Simulation summary

Calculations on SrBa₃Ge₂O₈ in No. 38 with HSE06 hybrid DFT yield a theoretical density of 6.387 g cm⁻³, a mean nearest-neighbour (NN) spacing of 2.129 angstrom, an a-axis length of 5.582 angstrom, a unit-cell edge length b of 5.581 angstrom, a lattice parameter c of 12.90 angstrom and an average Ge-site bond length (6 nearest neighbors) of 1.939 angstrom.
Calculations on Sn₃Hf₃S₂Se₁₀ in No. 8 with r2SCAN+D3(BJ) yield a theoretical density of 6.313 g cm⁻³, a mean nearest-neighbour (NN) spacing of 2.619 angstrom, an a-axis length of 13.90 angstrom, a unit-cell edge length b of 11.26 angstrom, a lattice parameter c of 6.594 angstrom and a β (conventional cell) of 117.1 deg.
With DFT (PBEsol), we obtain for Cu₉Mn₂Sb in No. 123 a theoretical density of 8.774 g cm⁻³, a mean nearest-neighbour (NN) spacing of 2.557 angstrom, an a-axis length of 3.756 angstrom, a lattice parameter c of 10.78 angstrom and an average Cu-site bond length (12 nearest neighbors) of 2.619 angstrom.
Calculations on Ga₂Y₂Ge₂N in No. 139 with r2SCAN meta-GGA yield a theoretical density of 6.013 g cm⁻³, a mean nearest-neighbour (NN) spacing of 2.383 angstrom, an a-axis length of 4.267 angstrom, a lattice parameter c of 14.46 angstrom and an average Ga-site bond length (2 nearest neighbors) of 2.134 angstrom.
Calculations on Ti₃C in No. 63 with r2SCAN meta-GGA yield a theoretical density of 4.826 g cm⁻³, a mean nearest-neighbour (NN) spacing of 2.238 angstrom, an a-axis length of 3.057 angstrom, a unit-cell edge length b of 9.780 angstrom, a lattice parameter c of 7.164 angstrom and an average first-shell bond length around the Ti site of 2.715 angstrom.
As measured, Sb2O3 (valentinite, Pccn) has a density of 5.67 g/cm³ (listed as specific gravity). With r2SCAN+D3(BJ), we obtain for Sb2O3 in P21/m a theoretical density of 5.544 g cm⁻³, a mean nearest-neighbour (NN) spacing of 1.980 angstrom, an a-axis length of 6.916 angstrom, a unit-cell edge length b of 7.553 angstrom, a lattice parameter c of 6.973 angstrom and a β (conventional cell) of 106.5 deg.
With r2SCAN meta-GGA, we obtain for CdIn₃Mg₄ in No. 123 a theoretical density of 5.174 g cm⁻³, a mean nearest-neighbour (NN) spacing of 3.126 angstrom, an a-axis length of 3.194 angstrom, a lattice parameter c of 17.43 angstrom and an average Cd-site bond length (12 nearest neighbors) of 3.108 angstrom.
Calculations on Co₄Si₅ in No. 139 with DFT (PBEsol) yield a theoretical density of 6.309 g cm⁻³, a mean nearest-neighbour (NN) spacing of 2.332 angstrom, an a-axis length of 7.402 angstrom, a lattice parameter c of 3.614 angstrom and an average Si-site bond length (12 nearest neighbors) of 2.467 angstrom.